DFT results

Q: What does r2SCAN+rVV10 give for LaYH2Cl4 (P-6m2)?
A: The energy separation between the two highest valence bands is 0.60 eV.

Task: estimate the r2SCAN result for MnPdAu4 intermetallic (C2/m) (remark: elastically unstable).
Answer: elastic tensor component C46 -0.6 GPa

Q: What does r2SCAN give for ZrPtZn11 intermetallic (C2/m)?
A: The Fermi-level DOS projected onto Zr 4d orbitals (per eV per Zr atom) is 1.13, the Fermi-level DOS projected onto Pt 5d orbitals (per eV per Pt atom) is 0.25 and the Fermi-level DOS projected onto Zn 3d orbitals (per eV per Zn atom) is 0.008.

Q: What does r2SCAN give for RaTe2O6 (Cmcm)?
A: The electron DOS effective mass is 1.2 m_e, the electron effective density of states (Nc) at 300 K is 3.3e+19 per cm³, the E_CB2 − E_CB1 is 1.38 eV, the mh* is 2.5 m_e, the hole density-of-states effective mass is 5.5 m_e and the effective density of states in the valence band at 300 K is 3.2e+20 per cm³.